Simulation summary

Task: estimate the r²SCAN result for Na3Sc2(BO3)3 (space group R-3c).
Answer: total magnetic moment per atom 0.00 μB/atom

Task: estimate the r²SCAN result for potassium chromium bromide (KCrBr$_3$) (space group P2$_1$/c, No. 14).
Answer: total magnetic moment per atom 0.00 μB/atom

Q: What does r2SCAN+U+rVV10 give for ordered WI$_{1.5}$Cl$_{1.5}$ (space group P$\bar{6}$2m, No. 189)?
A: The total magnetic moment per atom is 0.75 μB/atom.

Task: estimate the PBE result for Sc2Ni6B (space group Fm-3m).
Answer: total magnetic moment per atom 0.00 μB/atom

Q: What does r²SCAN give for Na3BaIO6 (space group C2)?
A: The total magnetic moment per atom is 0.00 μB/atom.

Task: estimate the r²SCAN result for thorium tantalum nitride (ThTaN$_3$) (space group Pnma, No. 62).
Answer: total magnetic moment per atom 0.00 μB/atom

Task: estimate the r2SCAN+U result for beryllium chromium oxide (BeCr$_2$O$_7$) (space group P4$_2$/m, No. 84).
Answer: total magnetic moment per atom 0.00 μB/atom

Task: estimate the r2SCAN+rVV10 result for sodium aluminum phosphide (NaAlP$_8$) (space group C2, No. 5).
Answer: total magnetic moment per atom 0.00 μB/atom

Task: estimate the r²SCAN result for NaMnF4 (space group I41md).
Answer: total magnetic moment per atom 0.67 μB/atom

Task: estimate the PBE result for intermetallic TiTaV$_4$ (space group F$\bar{4}$3m, No. 216).
Answer: total magnetic moment per atom 0.00 μB/atom

Task: estimate the PBEsol result for scandium vanadium germanide (ScVGe) (space group I4/mmm, No. 139).
Answer: total magnetic moment per atom 0.00 μB/atom

Task: estimate the HSE06 result for rubidium copper fluoride (RbCuF$_4$) (space group I4/mcm, No. 140).
Answer: total magnetic moment per atom 0.00 μB/atom

Q: What does r2SCAN+rVV10 give for strontium lanthanum tantalum oxide (SrLaTaO$_5$) (space group Cmc2$_1$, No. 36)?
A: The total magnetic moment per atom is 0.00 μB/atom.

Q: What does r²SCAN give for intermetallic Mg$_3$Hf$_4$Al$_6$ (space group P6/mmm, No. 191)?
A: The total magnetic moment per atom is 0.00 μB/atom.

Task: estimate the PBEsol result for intermetallic Co$_2$ZrIn (space group Fm$\bar{3}$m, No. 225).
Answer: total magnetic moment per atom 0.26 μB/atom

Q: What does r²SCAN give for GaCr2AsO8 (space group Imm2)?
A: The total magnetic moment per atom is 0.33 μB/atom.

Q: What does r²SCAN give for magnesium scandium chromium oxide (Mg$_2$ScCr$_3$O$_8$) (space group C2, No. 5)?
A: The total magnetic moment per atom is 0.00 μB/atom.

Q: What does r2SCAN+rVV10 give for rubidium potassium sulfide (Rb$_2$K$_4$S$_3$) (space group Amm2, No. 38)?
A: The total magnetic moment per atom is 0.00 μB/atom.

Task: estimate the r2SCAN+rVV10 result for sodium tin selenide (Na$_4$SnSe$_4$) (space group P$\bar{4}$3m, No. 215).
Answer: total magnetic moment per atom 0.00 μB/atom

Task: estimate the r²SCAN result for MgPtO3 (space group R-3).
Answer: total magnetic moment per atom 0.00 μB/atom

Task: estimate the r2SCAN+rVV10 result for sodium chromium phosphide (Na$_3$CrP$_2$) (space group Ibam, No. 72).
Answer: total magnetic moment per atom 0.50 μB/atom

Q: What does r²SCAN give for intermetallic NaTmPt$_4$ (space group F$\bar{4}$3m, No. 216) (remark: 4f moments left out)?
A: The total magnetic moment per atom is 0.00 μB/atom.

Task: estimate the r2SCAN+U result for lutetium magnesium vanadium oxide (LuMgV$_2$O$_6$) (space group P2$_1$, No. 4) (remark: the magnetic order is undecided).
Answer: total magnetic moment per atom 0.30 μB/atom

Task: estimate the PBE0 result for lead zirconium fluoride (Pb$_3$ZrF$_{10}$) (space group Pnma, No. 62).
Answer: total magnetic moment per atom 0.00 μB/atom